Formula & Space group & Case & Functional & Remark & Result & measured \\
\hline
cubic Co1 Nb1 Si1 & F-43m & - & M08-SO & - & computed lowest direct band-gap energy E_dir 3.925 eV & - \\
tetragonal Ga1 Li2 S4 Tl1 & I-4 & on the lattice of Li2TlGaSe4 & GW (G0W0@PBEsol) & - & computed lowest direct band-gap energy E_dir 2.597 eV & - \\
zircon-type LuVO4 & I41/amd & at 6 GPa & HSE06 hybrid DFT & - & computed lowest direct band-gap energy E_dir 4.527 eV & LuVO4 (I41/amd) at ambient pressure: band gap = 3.8 eV (single crystal) \\
ScPdP & F-43m & - & HSE06 hybrid DFT & - & computed lowest direct band-gap energy E_dir 1.480 eV & - \\
tetragonal Al1 Cu2 Ga1 Se4 & I-4 & - & HSE06 hybrid DFT & - & computed lowest direct band-gap energy E_dir 1.790 eV & - \\
tetragonal Cu2 Ge1 Mg1 Se4 & I-42m & - & B3PW91 & - & computed lowest direct band-gap energy E_dir 1.514 eV & - \\
tetragonal As4 Ge1 Mg2 Si1 & I-4 & - & M06-2X & - & computed lowest direct band-gap energy E_dir 3.840 eV & - \\
monoclinic Cu4 Ge1 Hg2 S8 Si1 & Pm & -0.5% uniaxial strain along [100] & r2SCAN meta-GGA & - & computed lowest direct band-gap energy E_dir 0.556 eV & - \\
rhombohedral Cd2 S2 Se3 Zn3 & R3m & +2% biaxial strain in the (11-20) plane & mTASK & - & computed lowest direct band-gap energy E_dir 2.210 eV & - \\
orthorhombic Nb1 O4 Sb1 & Cmc2_1 & +1.6% biaxial strain in the (001) plane, other dimensions held & HSEsol & - & computed lowest direct band-gap energy E_dir 3.559 eV & unstrained Nb1 O4 Sb1 (Pna21): band gap = 3.1 eV (powder) \\
tetragonal Ga3 Os1 & P4_2/mnm & - & HISS & - & computed lowest direct band-gap energy E_dir 1.674 eV & - \\
tetragonal Ag2 Ba1 Ca1 F2 Te2 & P4mm & on the lattice of BaSrAg2Te2F2 & r2SCANh & - & computed lowest direct band-gap energy E_dir 2.232 eV & - \\
trigonal Si3 Sn1 & P-3m1 & at 3 GPa & SCAN0 & - & computed lowest direct band-gap energy E_dir 1.526 eV & - \\
hexagonal C1 S1 Sc1 Y1 & P6_3mc & - & HSE06 hybrid DFT & doubtful & computed lowest direct band-gap energy E_dir 1.242 eV & - \\
trigonal Al4 As3 In2 P3 & P3m1 & on the lattice of Ga2Al4P3As3 & PBEsol+D3(BJ) & - & computed lowest direct band-gap energy E_dir 1.621 eV & - \\
rutile SnO2 & - & -3.6% biaxial strain in the (100) plane & r2SCAN0 & - & computed lowest direct band-gap energy E_dir 4.895 eV; strain energy per atom 31.29 meV per atom; average in-plane stress (σ_xx + σ_yy)/2 (tensile > 0) -11.84 GPa & unstrained SnO2 (P42/mnm): band gap = 3.47 eV (298 K) \\